First-principles data

| crystal | space group | functional | result |
|---|---|---|---|
| ordered HgS$_{0.2}$Se$_{0.8}$ | I$\bar{4}$, tetragonal | r2SCAN | crystallographic density D$_{x}$ 7.787 g/cm³; mean nearest-neighbour (NN) spacing 2.622 Å; lattice parameter a 9.692 Å; c-axis lattice parameter 6.134 Å; ⟨d⟩ from the Hg site to its 4 NNs 2.656 Å |
| BeZn$_{3}$S$_{4}$ | P$\bar{4}$3m, cubic | r2SCAN | crystallographic density D$_{x}$ 3.806 g/cm³; mean nearest-neighbour (NN) spacing 2.213 Å; lattice parameter a 5.259 Å; Zn–neighbour distance averaged over the 4 closest atoms 2.324 Å; Be–neighbour distance averaged over the 4 closest atoms 2.147 Å |
| InBPAs | P3m1, trigonal | r2SCAN | crystallographic density D$_{x}$ 4.950 g/cm³; mean nearest-neighbour (NN) spacing 2.157 Å; lattice parameter a 3.743 Å; c-axis lattice parameter 6.400 Å; ⟨d⟩ from the B site to its 4 NNs 2.186 Å |
| Cs$_{5}$AuCl$_{4}$ | I4/mmm, tetragonal | r2SCAN | crystallographic density D$_{x}$ 3.794 g/cm³; mean nearest-neighbour (NN) spacing 3.500 Å; lattice parameter a 4.989 Å; c-axis lattice parameter 35.29 Å; ⟨d⟩ from the Cl site to its 6 NNs 3.522 Å |
| CaLiRbSe2 | I-4m2 | HSE06 | crystallographic density D$_{x}$ 3.083 g/cm³; mean nearest-neighbour (NN) spacing 2.993 Å; lattice parameter a 4.617 Å; c-axis lattice parameter 14.68 Å; ⟨d⟩ from the Ca site to its 4 NNs 2.764 Å |
| CaLaPdAg | Amm2 | r2SCAN | crystallographic density D$_{x}$ 6.263 g/cm³; mean nearest-neighbour (NN) spacing 3.001 Å; lattice parameter a 4.466 Å; b 4.047 Å; c-axis lattice parameter 11.54 Å; ⟨d⟩ from the Ag site to its 9 NNs 3.101 Å |
| CuSc$_{2}$ZrO | P4/mmm, tetragonal | r2SCAN | crystallographic density D$_{x}$ 5.314 g/cm³; mean nearest-neighbour (NN) spacing 2.338 Å; lattice parameter a 4.297 Å; c-axis lattice parameter 4.412 Å; ⟨d⟩ from the Cu site to its 12 NNs 3.066 Å |
| CaSnSe$_{2}$ | P4/mmm, tetragonal | r2SCAN | crystallographic density D$_{x}$ 4.910 g/cm³; mean nearest-neighbour (NN) spacing 2.990 Å; Sn–neighbour distance averaged over the 6 closest atoms 2.992 Å; Ca–neighbour distance averaged over the 6 closest atoms 2.992 Å |